Calculated properties

crystal & space group & functional & remark & result \\
\hline
Ba2RhHfO6 & Fm-3m & r2SCAN & - & Bader volume averaged over Ba sites 21.1 Å^3; Bader volume averaged over Rh sites 10.7 Å^3; Bader volume averaged over Hf sites 9.7 Å^3; Bader volume averaged over O sites 12.2 Å^3 \\
AgAuTa2S4 & P-3m1 & r2SCAN & - & S 3p PDOS per atom integrated over occupied states 4.5; occupied S 3p band center relative to the Fermi level -4.74 eV \\
Ba2Ni(BO3)2 & R-3m & r2SCAN+U & - & maximum integrated spin magnetization within an atomic sphere 1.75 μ_B \\
Tl3CuF6 & R-3m & r2SCAN & - & separation of the two highest valence bands in the VBM spin channel 0.77 eV \\
Rb2HoBiS4 & P2/m & r2SCAN+rVV10 shifted to the HSE06 gap & 4f levels left out & direct optical absorption onset E_onset at 1 μm⁻¹ 3.12 eV; calculated blueshift of the absorption onset from the bandgap 0.36 eV; direct optical absorption onset E_onset at 10 μm⁻¹ 3.68 eV; α_direct at λ = 589 nm 0.00 per μm; ideal PCE at 0.5 μm absorber thickness (direct transitions only) 3.2 % \\
Ac2InSbO7 & Imma & r2SCAN & - & electron DOS effective mass 0.32 m₀; conduction band effective density of states Nc at room temperature 4.6e+18 cm^-3; energy distance from the lowest conduction band to the next 2.44 eV; effective hole mass 1.3 m₀; density of states effective mass of holes 1.4 m₀; effective density of states in the valence band at room temperature 4.2e+19 cm^-3 \\
La8P3SeS4 & R-3m & r2SCAN+rVV10 & - & Bader volume averaged over La sites 22.6 Å^3; Bader volume averaged over P sites 31.6 Å^3; Bader volume averaged over Se sites 31.8 Å^3; Bader volume averaged over S sites 29.2 Å^3 \\
4H(a)-TaSe2 & - & r2SCAN+rVV10 & - & worst-axis ρ0λ 164 ×10⁻¹⁶ Ω m²; degree of spin polarization of the current 15 % \\
Y4Se7 & P-42m & r2SCAN & - & formation energy per atom -1.96 eV atom⁻¹ \\
RbMnPuCl6 & P-31c & r2SCAN+U+rVV10 shifted to the HSE06 gap & - & RI (long-wavelength limit) 1.62; clamped-ion dielectric permittivity ε(∞) 2.63; 589 nm refractive index 1.64; long-wavelength Δn 0.029; birefringence (λ = 589 nm) 0.032; Abbe no. 52 \\
Zr2NiSiP & P6_3/mmc & r2SCAN & - & absorptive part of the interband relative permittivity at 0.5 eV 31; absorptive part of the interband relative permittivity at 0.75 eV 32; absorptive part of the interband relative permittivity at 1 eV 14; absorptive part of the interband relative permittivity at 1.25 eV 20; absorptive part of the interband relative permittivity at 1.5 eV 21; absorptive part of the interband relative permittivity at 2 eV 16 \\
Hf4AlSi & I422 & r2SCAN & - & absorptive part of the interband relative permittivity at 0.5 eV 65; absorptive part of the interband relative permittivity at 0.75 eV 30; absorptive part of the interband relative permittivity at 1 eV 28; absorptive part of the interband relative permittivity at 1.25 eV 23; absorptive part of the interband relative permittivity at 1.5 eV 18; absorptive part of the interband relative permittivity at 2 eV 16 \\
SnSO4 & P2_1/c & r2SCAN & - & conduction-band effective mass 0.95 m₀ \\
C5H13N3O5 & P2_1 & r2SCAN+rVV10 shifted to the HSE06 gap & - & n (E ∥ b, λ = 589 nm) 1.53; 589 nm refractive index for polarization 6° off the c-axis 1.60; principal refractive index at 589 nm (axis close to the bc-plane normal) 1.66 \\
TiTa3Mn4 & P4/mmm & r2SCAN & - & formation energy per atom -0.12 eV atom⁻¹ \\
MgMnAl9 & P6_3/mmc & r2SCAN & - & Mn 3d PDOS per atom integrated over occupied states 6.2; occupied Mn 3d band center relative to the Fermi level -1.92 eV; Al 3p PDOS per atom integrated over occupied states 2.2; occupied Al 3p band center relative to the Fermi level -3.71 eV \\
K4SrSi3O9 & Ama2 & HSE06 & - & calculated E_gap 5.97 eV \\
C4H16CaCl2N8O4 & P2_1/c & r2SCAN+rVV10 shifted to the HSE06 gap & - & direct optical absorption onset E_onset at 1 μm⁻¹ 7.05 eV; calculated blueshift of the absorption onset from the bandgap 0.17 eV; direct optical absorption onset E_onset at 10 μm⁻¹ 7.20 eV; α_direct at λ = 589 nm 0.00 per μm; ideal PCE at 0.5 μm absorber thickness (direct transitions only) 0.0 % \\
SrMgSF2 & P4mm & r2SCAN & - & atomic volume 17.5 Å³ per atom \\
SrIr4Zn8 & I4/mmm & r2SCAN & - & wavelength of the dip in R(λ) 450 nm; reflectance at the local minimum of the reflection spectrum 37 % \\
SrCaAsCl & R3m & r2SCAN+rVV10 & - & calculated E_gap 1.61 eV \\
Ti3NbZn & C2/m & r2SCAN & metallic, and in good metals electrons carry most of the heat & Pugh ratio (K/G) 2.93; longitudinal sound velocity vL 5.17 km s⁻¹; shear wave velocity 2.50 km s⁻¹; Debye-averaged speed of sound 2.81 km s⁻¹; θ_Debye 327 K; lower limit of lattice thermal conductivity 0.86 W/m-K \\
KRhF4 & C2/c & r2SCAN & - & ⟨q_Bader⟩(K) 0.91 e; ⟨q_Bader⟩(Rh) 1.69 e; ⟨q_Bader⟩(F) -0.65 e \\
Ca2LaScSe4 & P2/m & r2SCAN+rVV10 & - & absorptive part of the interband relative permittivity at 3 eV 0.59; absorptive part of the interband relative permittivity at 5 eV 6.9 \\
SrGaSn3 & C2/m & r2SCAN & - & density 6.11 g/cm^3 \\
CsZn2MnI8 & R-3 & r2SCAN+U+rVV10 & - & Cs 5p PDOS per atom integrated over occupied states 6.0; occupied Cs 5p band center relative to the Fermi level -7.49 eV; Zn 3d PDOS per atom integrated over occupied states 10; occupied Zn 3d band center relative to the Fermi level -6.30 eV; Mn 3d PDOS per atom integrated over occupied states 5.3; occupied Mn 3d band center relative to the Fermi level -3.93 eV \\
Rb2GdYO4 & P-3m1 & r2SCAN & - & atomic volume 17.4 Å³ per atom \\
alpha-BaZr(PO4)2 & C2/m & r2SCAN & - & electron DOS effective mass 4.3 m₀; conduction band effective density of states Nc at room temperature 2.3e+20 cm^-3; energy distance from the lowest conduction band to the next 0.23 eV; effective hole mass 3.3 m₀; density of states effective mass of holes 7.2 m₀; effective density of states in the valence band at room temperature 4.8e+20 cm^-3 \\
Li2Cu3SbO8 & R-3 & r2SCAN shifted to the HSE06 gap & - & calculated blueshift of the absorption onset from the bandgap 0.19 eV; direct optical absorption onset E_onset at 10 μm⁻¹ 2.44 eV; α_direct at λ = 589 nm 0.00 per μm; ideal PCE at 0.5 μm absorber thickness (direct transitions only) 15.8 % \\
Ba2MnTeSe2 & Pnma & r2SCAN+rVV10 & - & bulk modulus B0 39 GPa \\
LaIr2Al2 & P4/nmm & r2SCAN & - & worst-axis ρ0λ 24.4 ×10⁻¹⁶ Ω m² \\
Y4SiS3 & Pm-3m & r2SCAN & - & ⟨q_Bader⟩(Y) 1.75 e; ⟨q_Bader⟩(Si) -2.09 e; ⟨q_Bader⟩(S) -1.64 e \\